r2SCAN run on Sc4AsS2 (space group Cmcm) finished: interband imaginary permittivity ε″ at 0.5 eV = 68, interband imaginary permittivity ε″ at 0.75 eV = 42, interband imaginary permittivity ε″ at 1 eV = 27, interband imaginary permittivity ε″ at 1.25 eV = 18, interband imaginary permittivity ε″ at 1.5 eV = 15, interband imaginary permittivity ε″ at 2 eV = 11
r2SCAN run on orthorhombic Fe6CoIr (space group Cmmm, #65) finished: intensity reflection coefficient at 450 nm = 53 %, intensity reflection coefficient at 550 nm = 54 %, intensity reflection coefficient at 633 nm = 55 %, intensity reflection coefficient at 650 nm = 56 %
r2SCAN run on monoclinic Sr2AuIn (space group P21/m, #11) finished: Au 5d PDOS per atom integrated over occupied states = 9.8, barycentre of the filled part of the Au 5d band referenced to the Fermi energy = -4.55 eV, In 5s PDOS per atom integrated over occupied states = 1.6, barycentre of the filled part of the In 5s band referenced to the Fermi energy = -5.26 eV, In 5p PDOS per atom integrated over occupied states = 3.1, barycentre of the filled part of the In 5p band referenced to the Fermi energy = -1.31 eV
r2SCAN run on orthorhombic BaFe2Ga3 (space group Cmcm, #63) finished: Ga 4p PDOS per atom integrated over occupied states = 2.6, barycentre of the filled part of the Ga 4p band referenced to the Fermi energy = -3.11 eV
r²SCAN+rVV10 run on monoclinic SnBr4 (space group P21/c, #14) finished: Sn–Br nearest-neighbor distance = 2.45 Å
r²SCAN+rVV10 run on Rb3Na3MgBr8 (space group R-3m) finished: E_hull = 42 meV atom⁻¹, atomization energy per atom = 3.13 eV atom⁻¹, mass density = 3.32 g/cm3
r2SCAN run on Y2Pd5Ag (space group I4/mmm) finished: interband imaginary permittivity ε″ at 3 eV = 17, interband imaginary permittivity ε″ at 5 eV = 8.9
r2SCAN run on cubic Ir7Cu (space group Fm-3m, #225) finished: DOS at E_F with SOC = 1.14 per eV per atom, E_coh (SOC) = 6.01 eV atom⁻¹
r2SCAN run on orthorhombic CaPdAl4 (space group Cmcm, #63) finished: Pd 4d PDOS per atom integrated over occupied states = 9.3, barycentre of the filled part of the Pd 4d band referenced to the Fermi energy = -4.37 eV, Al 3p PDOS per atom integrated over occupied states = 2.3, barycentre of the filled part of the Al 3p band referenced to the Fermi energy = -3.08 eV
r2SCAN run on monoclinic K2NaSbF6 (space group P21/c, #14) finished: average Bader volume of K = 19.7 Å^3, average Bader volume of Na = 8.0 Å^3, average Bader volume of Sb = 15.2 Å^3, average Bader volume of F = 17.2 Å^3
r2SCAN run on tetragonal BiPtScO6 (space group P42nm, #102) finished: DOS effective mass m_d* of the conduction band = 0.48 mₑ, effective density of states in the conduction band at 300 K = 8.5e+18 cm^-3, gap to the next-higher conduction band = 0.51 eV, valence-band hole effective mass = 3.2 mₑ, m*_DOS,h = 4.7 mₑ, 300 K effective density of valence-band states N_V = 2.5e+20 cm^-3
r2SCAN run on MgMnRhPt (space group F-43m) (remark: metallic, and in good metals electrons carry most of the heat) finished: B/G = 2.07, longitudinal wave velocity = 4.87 km/s, shear-wave speed c_s = 2.64 km/s, mean sound velocity v_m = 2.95 km/s, Debye temperature (Θ_D) = 358 K, theoretical minimum κ_L = 0.94 W/(m·K)
r²SCAN+rVV10 run on K2Mg(CO3)2·4H2O (space group P21/c) finished: effective electron mass m*_e (∥ [10−1]) = 0.54 mₑ, electron effective mass along [010] = 0.62 mₑ, electron effective mass at 23° from the normal to the bc plane = 0.63 mₑ
r2SCAN run on triclinic CsIrF6 (space group P-1, #2) finished: DOS effective mass m_d* of the conduction band = 38 mₑ, effective density of states in the conduction band at 300 K = 5.8e+21 cm^-3, gap to the next-higher conduction band in the same spin channel = 0.00 eV, m*_DOS,h = 22 mₑ, 300 K effective density of valence-band states N_V = 2.7e+21 cm^-3, separation of the two highest valence bands in the VBM spin channel = 0.00 eV
r2SCAN run on tetragonal Cu3Ag (space group P4/nmm, #129) finished: atomic volume = 12.9 A^3/atom
r2SCAN run on orthorhombic Np3Se5 (space group Pnma, #62) finished: DOS effective mass m_d* of the conduction band = 8.6 mₑ, effective density of states in the conduction band at 300 K = 6.3e+20 cm^-3, gap to the next-higher conduction band in the same spin channel = 0.00 eV, separation between E_c↑ and E_c↓ = 0.77 eV, valence-band hole effective mass = 1.9 mₑ, m*_DOS,h = 2.0 mₑ
r²SCAN+rVV10 run on orthorhombic Ba2SiAsP (space group Pmmn, #59) finished: Ba-site V_zz = 2.63 ×10²¹ V/m², EFG asymmetry (Ba) = 0.95, modulus of the barium nuclear quadrupole coupling e²Qq/h = 15.0 MHz, highest Ba NQR frequency = 8.55 MHz, Si-site V_zz = 3.33 ×10²¹ V/m², EFG asymmetry (Si) = 0.59
r2SCAN run on tetragonal Pd2AgCd3 (space group P4/mmm, #123) finished: Pd 4d PDOS at E_F (states/eV/Pd atom) = 0.20, Ag 4d PDOS at E_F (states/eV/Ag atom) = 0.034, Cd 4d PDOS at E_F (states/eV/Cd atom) = 0.007
r2SCAN run on tetragonal Ca4AlSn3 (space group I4/mcm, #140) finished: color coordinate L* = 76, CIELAB a* = -1, b* = -4, colour coordinate C* (CIELAB) = 5
HSE06 run on monoclinic Cs3ZrF7 (space group Cm, #8) finished: calculated E_g^dir = 7.73 eV, calculated band gap including spin-orbit coupling = 7.65 eV
r²SCAN+rVV10 run on trigonal CsLiThBr6 (space group P-31c, #163) finished: E_hull = 54 meV atom⁻¹, atomization energy per atom = 3.88 eV atom⁻¹, mass density = 3.94 g/cm3, DFT+SOC formation energy = -1.923 eV atom⁻¹
r²SCAN+rVV10 run on Hg2AuAlSe4 (space group I-42m) finished: calculated band gap including spin-orbit coupling = 0.00 eV
r²SCAN+rVV10 shifted to the HSE06 gap run on monoclinic C2H8FN4O4P (space group Cc, #9) finished: b-axis refractive index at 589 nm = 1.50, refractive index at 589 nm at 20° to the c axis = 1.63, index of refraction at 11° to the a-axis for a wavelength of 589 nm = 1.67
r²SCAN+rVV10 run on orthorhombic OsOF3 (space group Cmcm, #63) finished: m_e* along c = 0.23 mₑ, electron effective mass along [010] = 2.3 mₑ